First-principles data

When MnHg<sub>2</sub>Cs<sub>3</sub>Cl<sub>9</sub> (R-3m) is calculated with r2SCAN+U+rVV10, the m<sub>h</sub> (∥ ab) is 1.9 mₑ and the c-axis hole mass m<sub>h</sub>,c is 6.6 mₑ. When AgSc<sub>3</sub> (Immm) is calculated with r2SCAN meta-GGA, the C<sub>abs</sub>/V of a small sphere in water (400–700 nm) is 24 μm²/μm³ and the C<sub>abs</sub>/V of a small sphere in water (700–1350 nm) is 7.3 μm²/μm³. We ran r2SCAN meta-GGA on Be<sub>5</sub>Rh<sub>6</sub>Ta (Immm) and found that its Ta 5d projected DOS at the Fermi level (states/eV per Ta atom) is 0.21 and its Rh 4d projected DOS at the Fermi level (states/eV per Rh atom) is 0.28. We ran HSE06 hybrid DFT on DyTl<sub>3</sub>As<sub>2</sub>O<sub>6</sub> (P-3m1) (remark: 4f levels left out) and found that its calculated band gap is 3.49 eV.